First-principles data

According to r²SCAN, cubic Tl<sub>4</sub>CaU<sub>3</sub>O<sub>12</sub> (space group Im-3m) has a ΔE(VB1–VB2) of 0.00 eV.

According to r²SCAN, monoclinic La<sub>2</sub>ZnPtO<sub>6</sub> (space group P2<sub>1</sub>/c) has a ΔE(VB1–VB2) of 0.00 eV.

According to r2SCAN+rVV10, trigonal RbNaPb<sub>2</sub>As<sub>2</sub> (space group P3m1) has a ΔE(VB1–VB2) of 0.64 eV.

According to r²SCAN, MgP4O11 (space group P21/c) has a ΔE(VB1–VB2) of 0.00 eV.

At the r2SCAN+rVV10 level, tetragonal K<sub>3</sub>Sr<sub>2</sub>Cl<sub>7</sub> (space group I4/mmm) shows a ΔE(VB1–VB2) of 0.00 eV.

According to r²SCAN, monoclinic BaNb<sub>3</sub>O<sub>7</sub>N (space group Cm) has a ΔE(VB1–VB2) of 0.39 eV.

According to r²SCAN, PrC6N9 (space group Cmcm) has a ΔE(VB1–VB2) of 0.00 eV.

According to r2SCAN+rVV10, monoclinic ZrI<sub>4</sub> (zirconium tetraiodide) (space group C2/c) has a ΔE(VB1–VB2) of 0.00 eV.

According to r2SCAN+rVV10, orthorhombic RbAg<sub>2</sub>Cl<sub>3</sub> (space group Immm) has a ΔE(VB1–VB2) of 0.56 eV.

At the r²SCAN level, rhombohedral Ra<sub>2</sub>BiTaO<sub>6</sub> (space group R-3) shows a ΔE(VB1–VB2) of 1.50 eV.

At the r²SCAN level, orthorhombic La<sub>2</sub>YCuS<sub>5</sub> (space group Pnma) shows a ΔE(VB1–VB2) of 0.00 eV.

According to r²SCAN, cubic KClO4 (space group F-43m) has a ΔE(VB1–VB2) of 0.00 eV.